OH-terminated α-cristobalite SiO2(101) with 4.9 single Si-OH groups per nm², band of the twist of CH2 bonded to C and N (mixed with the rock of CH3 bonded to C; one mode per cell) at the reacting site after the step O-SiMe3* + SiH2(NEt2)2 → O-SiH2(NEt2)* + SiMe3(NEt2) (earlier: SiMe3(NMe2) binds at O-H and loses NMe2 as HNMe2), slab model with a cell area of 1.6 nm² by r2SCAN+rVV10 (remark: not checked against measurements; the product may have lower forms) → IR intensity per cell with the field normal to the surface 1.0 km/mol
Si(111), with one OH on each top Si atom, band of the Si-O stretch of OH bonded to Si (4 modes per cell) at the reacting site after the step O-H* + MoO2Cl2 → O-MoO2Cl* + HCl, 1.2 nm² cell by rev-vdW-DF2 (remark: not checked against measurements; an idealized termination; the product may have lower forms) → IR intensity per cell with the field normal to the surface 47 km/mol